Calculations on a neutral Ga-on-Al antisite (site 4 of 4) in GaAl4N5 (space group R3m) (40-atom cell, from the pure elements) with PBEsol yield a formation energy of 1.8 eV. With vdW-DF-cx, we obtain for neutral antisite W on the Mo sublattice (site 1 of 2) in ordered W0.25Mo0.75Te2 (space group Imm2, no. 44) (24-atom host supercell, chemical potentials taken from the elemental phases) (remark: doubtful: it includes the strain energy of another functional's geometry) a formation energy of 0.7 eV. Calculations on a neutral missing Si atom (site 3 of 3) in ordered Sn0.25Si0.25Ge0.5 (space group P1, no. 1) (24-atom host supercell, chemical potentials taken from the elemental phases) with rev-vdW-DF2 (remark: doubtful) yield a formation energy of 0.8 eV. With PBEsol, we obtain for a neutral native Si interstitial in orthorhombic platinum silicide (space group Pnma, no. 62) (supercell size: 32 atoms, chemical potential limit: Pt-rich) a formation energy of 6.2 eV. With PBE, we obtain for a neutral missing W atom in ordered W0.5Mo0.5N (space group P3m1, no. 156) (+1% biaxial (0001) strain, 36-atom supercell, elemental reference states) a formation energy of -1.7 eV. With PBE, we obtain for a neutral Sc vacancy (site 1 of 2) in YSc2N3 (space group C2/m) (24-atom cell, from the pure elements) (remark: doubtful) a formation energy of 9.2 eV. With PET-OMAD-S (machine-learned potential), we obtain for a neutral C vacancy (site 2 of 3) in GeSi3C3Sn (space group P3m1) (32-atom cell, from the pure elements) a formation energy of -0.6 eV. Calculations on a neutral H vacancy in LuH2 (space group I4/mmm) (under -2% of biaxial strain in the (001) plane, 24-atom cell, H-rich) with optB88-vdW (remark: doubtful: it includes the strain energy of another functional's geometry) yield a formation energy of 1.5 eV. Calculations on neutral antisite Sb on the Ga sublattice in In3GaSbP3 (space group R3m, no. 160) (32-atom host supercell, chemical potentials taken from the elemental phases) with PET-MAD-S 1.6 (machine-learned potential) yield a formation energy of 2.1 eV. With PET-OMAD-S (machine-learned potential), we obtain for a neutral missing Al atom in Hf5Al2C3 (space group R-3m, no. 166) (30-atom host supercell, chemical potentials taken from the elemental phases) a formation energy of 2.3 eV. Calculations on neutral antisite Se on the Te sublattice (next to 2 Cd and 4 Mg) in Mg2Cd2SeTe3 (space group Pmmm, no. 47) (32-atom host supercell, chemical potentials taken from the elemental phases) with MACE-MPA-0 (machine-learned potential) yield a formation energy of -0.5 eV. Calculations on a neutral missing Ga atom (site 4 of 5) in ordered GaP0.2As0.8 (space group Cm, no. 8) (30-atom host supercell, chemical potentials taken from the elemental phases) with r²SCAN (remark: doubtful: it includes the strain energy of another functional's geometry) yield a formation energy of 3.7 eV. With PET-OMAD-S (machine-learned potential), we obtain for neutral antisite vanadium on the Si sublattice in A15 trivanadium silicide (supercell size: 32 atoms, chemical potential limit: V-rich) a formation energy of 0.1 eV. Calculations on a neutral missing Zn atom in ordered Cd0.75Zn0.25Te (space group P3m1, no. 156) (32-atom host supercell, chemical potentials taken from the elemental phases) with PBE yield a formation energy of 2.3 eV. Calculations on neutral antisite Nb on the Sb sublattice in Nb3Sb (space group P42/mmc, no. 131) ((001) biaxial strain ε = -2.4%, 32-atom cell, Nb-rich limit) with PBE (remark: doubtful: it includes the strain energy of another functional's geometry) yield a formation energy of 0.4 eV. With PBEsol, we obtain for neutral interstitial Li in SnSi6Ge7 (space group Cm, no. 8) (42-atom host supercell, chemical potentials taken from the elemental phases) (remark: doubtful: it includes the strain energy of another functional's geometry) a formation energy of 0.0 eV. Calculations on a neutral missing N atom (next to 6 Sc) in ordered Sc0.8Al0.2N (space group C2/m, no. 12) (30-atom host supercell, chemical potentials taken from the elemental phases) with LDA (remark: doubtful: it includes the strain energy of another functional's geometry) yield a formation energy of 4.3 eV. Calculations on a neutral missing As atom in silver arsenide (Ag3As) (space group P63/mmc, no. 194) (supercell size: 24 atoms, chemical potential limit: Ag-rich) with PBE yield a formation energy of 0.8 eV. With PBEsol, we obtain for a neutral Ti vacancy (next to 12 Re and 4 Ti) in Re24Ti5 (space group I-43m) (29-atom cell, Re-rich) a formation energy of 3.1 eV. Calculations on a neutral Sn vacancy in SnGe2 (space group P-3m1) (24-atom cell, Ge-rich) with SCAN (remark: doubtful: it includes the strain energy of another functional's geometry) yield a formation energy of 2.7 eV. With PBE, we obtain for a neutral O interstitial in bixbyite In2O3 (space group Ia-3) (40-atom cell, O-rich) a formation energy of 1.7 eV. Calculations on a neutral missing Ti atom in cubic strontium titanate (space group Pm-3m, no. 221) (40-atom host supercell, chemical potentials taken from the elemental phases) with PBE (remark: doubtful: it includes the strain energy of another functional's geometry) yield a formation energy of 14.6 eV. With PBEsol, we obtain for neutral antisite S on the Se sublattice in a sheet of ordered GeS0.5Se0.5 (36-atom host supercell, chemical potentials taken from the elemental phases) a formation energy of -0.2 eV. With PBEsol, we obtain for a neutral missing N atom (next to 1 Nb and 5 Zr) in Zr3NbN4 (space group Cmmm, no. 65) (32-atom host supercell, chemical potentials taken from the elemental phases) a formation energy of 3.1 eV. Calculations on a neutral missing N atom (next to 4 In, 1 Sc and 1 Y) in YScInN3 (space group I4mm, no. 107) (30-atom host supercell, chemical potentials taken from the elemental phases) with r²SCAN (remark: doubtful: it includes the strain energy of another functional's geometry) yield a formation energy of 2.3 eV. Calculations on a neutral C-on-Si antisite (site 4 of 6) in Si2GeC (space group P1) (36-atom cell, from the pure elements) with PW91 (remark: doubtful: it includes the strain energy of another functional's geometry) yield a formation energy of 2.7 eV. Calculations on a neutral In vacancy in GdInN2 (space group R-3m) (28-atom cell, from the pure elements) with PBE yield a formation energy of 4.0 eV. Calculations on a neutral missing Al atom (next to 4 As) in Ga3Al2As4Sb (space group R3m, no. 160) (30-atom host supercell, chemical potentials taken from the elemental phases) with PBEsol yield a formation energy of 3.5 eV. Calculations on neutral interstitial H in germanium monosulfide (GeS) (space group R3m, no. 160) (supercell size: 32 atoms, chemical potential limit: Ge-rich) with WC (remark: doubtful) yield a formation energy of 1.5 eV. With PBEsol, we obtain for neutral antisite P on the Zn sublattice in zinc germanium phosphide (ZnGeP2) (space group P-4m2, no. 115) (32-atom host supercell, chemical potentials taken from the elemental phases) a formation energy of 2.8 eV. With PET-OMat-S (machine-learned potential), we obtain for neutral antisite Se on the S sublattice in WTaS2Se2 (space group P-6m2, no. 187) (24-atom host supercell, chemical potentials taken from the elemental phases) (remark: doubtful: it includes the strain energy of another functional's geometry) a formation energy of 0.4 eV. With LDA, we obtain for a neutral missing P atom in a sheet of nickel phosphorus trisulfide (NiPS3) (30-atom host supercell, chemical potentials taken from the elemental phases) (remark: doubtful) a formation energy of -0.5 eV.